First-principles data

Crystal & Symmetry & Case & Theory & Remark & Result \\
\hline
low-density amorphous InGaZnO4 (5.53 g/cm³) & - & O atom (of a hydroxyl; neighbours In at 2.13 Å (which has 4 O), In at 2.25 Å (6 O), In at 2.40 Å (6 O); H at 0.978 Å; 0.98 Å from the defect) at an O vacancy holding two H (charge +2; as one H on metal and a hydroxyl; the missing O was bonded to 2 In and 2 Zn; nearest metals In at 1.9 Å, In at 2.1 Å, Zn at 2.4 Å, Zn at 3.1 Å and Ga at 3.6 Å) & r2SCAN ΔSCF & a learned potential made the glass; without the cell's charged background, about 0.2 eV higher per unit of positive charge & ΔEB(O 1s) with respect to the pristine-film O average 1.75 eV \\
wurtzite OZn & P63mc & H_i-Ag_Zn, charge 0, atom: O with 3 Zn at 1.92 to 1.95 Å and 1 Ag at 2.20 Å, 2.2 Å from the defect & r2SCAN ΔSCF & such values missed their lab check & binding-energy shift of the O 1s photoemission peak from its position in the defect-free material -0.53 eV; O 1s BE shift due to initial-state effects, relative to the perfect lattice -0.36 eV; final-state relaxation contribution to the O 1s BE shift from the perfect-lattice value -0.17 eV \\
monoclinic ZrO2 & P21/c & Pt on Zr's site, charge 0, atom: O with 3 Zr at 2.07 to 2.13 Å, 2.9 Å from the defect & PBEsol ΔSCF on r2SCAN geometries & such values missed their lab check & O 1s core-level shift relative to the same site in the perfect crystal -0.64 eV; O 1s binding energy minus its site-averaged value in the defect-free lattice -0.41 eV \\
amorphous InGaZnO4 with an amorphous Al2O3 overlayer & - & O atom (bonded to 1 Ga at 1.82 Å, 1 Al at 1.82 Å and 1 In at 2.15 Å; 2.6 Å from the defect's centre; 0.2 Å into the amorphous Al2O3 from the interface) at an O vacancy with added N (charge -1; 2.6 Å into the amorphous Al2O3 from the interface) in a stack & r2SCAN ΔSCF on HSE06 geometries & atoms' shifts narrowly missed their lab check; one small model of the interface; includes a wider rearrangement of the stack & EB(O 1s, with defect) − EB(O 1s, same atom without defect) -0.12 eV \\
N2OSi2 & Cmc21 & O_N-N_O, charge 0, atom: O with 3 Si at 1.73 to 1.91 Å, part of the defect & HSE06 ΔSCF on r2SCAN geometries & such values missed their lab check & binding-energy shift of the O 1s photoemission peak from its position in the defect-free material 1.83 eV \\
CH3-terminated amorphous SiO2 (4.1 Si-CH3 nm⁻²) & - & O atom (in C5H8O2; bonded to C, and to Si of the surface) of reacted acetylacetone (enol) (turned into C6H11O2 (with CH3 from the slab, on Si)), areal coverage of 0.69 per square nanometer & r2SCAN ΔSCF on r2SCAN+rVV10 geometries & not checked against measurements; one small patch, and a learned potential made the glass; other products may be lower & O 1s binding energy minus that of O bonded to C in gaseous acetylacetone 0.34 eV; initial-state part of the O 1s shift (relative to O bonded to C in gaseous Hacac) 0.69 eV; final-state (screening) part of the O 1s shift (relative to O bonded to C in gaseous Hacac) -0.35 eV \\
non-crystalline In–Ga–Zn oxide with [In]:[Ga]:[Zn] = 3:1:2 & - & O atom (neighbours In at 2.04 Å (which has 5 O), In at 2.07 Å (5 O), In at 2.08 Å (5 O)), defect-free, melt-quenched sample 3 & LAK ΔSCF on r2SCAN geometries & not checked against measurements; a learned potential made the glass & ΔEB(O 1s) with respect to the pristine-film O average -0.41 eV \\
Ga2O3 (amorphous) & - & O atom (neighbours Ga at 1.84 Å (which has 4 O), Ga at 1.90 Å (4 O), Ga at 2.01 Å (5 O); 3.74 Å from the defect) at interstitial H (charge -1; as H on metal; nearest metals Ga at 1.5 Å, Ga at 1.9 Å, Ga at 2.9 Å, Ga at 3.2 Å and Ga at 3.3 Å) & HSE06 ΔSCF on r2SCAN geometries & not checked against measurements; a learned potential made the glass; usually not the lowest form at this charge; without the cell's charged background, about 0.2 eV higher per unit of positive charge & ΔEB(O 1s) with respect to the pristine-film O average -0.01 eV \\
amorphous oxide of In and Ga in the atomic ratio 1:1 & - & O atom (neighbours Ga at 1.86 Å (which has 5 O), Ga at 1.88 Å (6 O), In at 2.07 Å (4 O); 3.52 Å from the defect) at an O vacancy (charge 0; the missing O was bonded to 1 In and 3 Ga; nearest metals In at 1.5 Å, Ga at 1.6 Å, Ga at 2.7 Å, Ga at 2.7 Å and Ga at 3.1 Å) & HSE06 ΔSCF on r2SCAN geometries & not checked against measurements; a learned potential made the glass; includes a lasting rearrangement of the glass & ΔEB(O 1s) with respect to the pristine-film O average -0.26 eV \\
aminated monoclinic HfO2(001), with 3.8 bridging NH2 and 3.8 bridging OH per nm² & - & O atom (in ClMoO2; bonded to Mo, and to Hf of the surface) of the adsorbed product of the step N-H* + MoO2Cl2 → N-MoO2Cl* + HCl, coverage 0.95 per nm² & HSE06 ΔSCF on r2SCAN+rVV10 geometries & not checked against measurements; the surface is metastable, as it has a lower form; the product may have lower forms & O 1s CLS vs. Mo-bonded O in gas-phase MoO2Cl2 -3.64 eV \\
non-crystalline In–Ga–Zn oxide with [In]:[Ga]:[Zn] = 1:1:2 & - & O atom (neighbours Ga at 1.92 Å (which has 4 O), Zn at 1.99 Å (4 O), Zn at 2.06 Å (4 O), In at 2.28 Å (6 O); 2.36 Å from the defect) at an O vacancy holding one H (charge +1; as H on metal; the missing O was bonded to 2 Ga and 1 Zn; nearest metals Ga at 1.7 Å, Ga at 1.9 Å, Zn at 2.0 Å, In at 3.2 Å and Zn at 3.4 Å) & LAK ΔSCF on r2SCAN geometries & not checked against measurements; a learned potential made the glass; without the cell's charged background, about 0.2 eV higher per unit of positive charge & ΔEB(O 1s) with respect to the pristine-film O average 0.36 eV \\
SiO2 on Si0.75Ge0.25(110) biaxially strained to the Si lattice constant & - & O atom (bonded to 2 Si at 1.60 to 1.61 Å with an angle of 166°; 2.5 Å from the defect's centre; 0.4 Å into the amorphous SiO2 from the interface) at interstitial O (charge 0; 0.3 Å into the Si0.75Ge0.25 from the interface) in a stack & PBEsol ΔSCF on HSE06 geometries & atoms' shifts narrowly missed their lab check; one small model of the interface & EB(O 1s, with defect) − EB(O 1s, same atom without defect) 0.18 eV; initial-state O 1s binding energy shift relative to the same atom in the defect-free structure -0.03 eV; O 1s chemical shift due to final-state effects, relative to the same atom in the defect-free system 0.21 eV \\